(100) Pt2Pd2Sn surface (C2/m), 9.4 Å film
functional: HSE06
work function: 4.80 eV

TaW2S4Se2 (Cm), nanosheet, 2 layers
functional: HSE06+D3(BJ)
remark: doubtful
work function: 5.56 eV

(11-20) LaYS2 surface (R-3m), 3.9 Å film
functional: BLYP
work function: 1.79 eV

GdRu2B2 (Fddd), (010) surface, 8.9 Å film
functional: optPBE-vdW
work function: 4.29 eV

(111) In3Sn surface (Pm-3m), 8.1 Å film
functional: r2SCAN+SOC
remark: doubtful
work function: 3.98 eV

(110) Sr2Zn3 surface (Cmce), 9.9 Å film
functional: r2SCAN-L
work function: 2.63 eV

Ir2ZnAl, slab model of the (110) surface, about 13 Å thick, with Co for the outermost Ir
functional: PBEsol
work function: 4.80 eV

TaRh2Al, slab model of the (110) surface, about 10 Å thick, with Ga for the outermost Al
functional: r2SCAN
work function: 4.61 eV

(010) Ba2IrO3 surface (Immm), 4.0 Å film
functional: SG4
remark: doubtful
work function: 1.44 eV

(100) Nb2Ir2In surface (P4/mbm), 7.7 Å film
functional: rev-vdW-DF2
work function: 4.52 eV

Mn2Co3Al (Cmmm), (010) surface, 11.9 Å film
functional: r2SCAN
work function: 4.64 eV

PtB (P-3m1), (11-20) surface, 6.1 Å film
functional: HISS+SOC
work function: 5.12 eV

(11-20) Y2Cu2GeSn surface (P3m1), 6.5 Å film
functional: BEEF-vdW
work function: 4.28 eV

(001) Pd2Au5Ag2 surface (C2/m), 8.1 Å film
functional: HISS
work function: 4.75 eV

(110) Nb2FePd surface (P4/mmm), 4.0 Å film
functional: PBEsol
work function: 4.32 eV

HfZrS2Te2, Bi_Te (next to 2 Hf and 1 Zr) in a sheet, 25% Bi
functional: HSE06
remark: doubtful
work function: 5.30 eV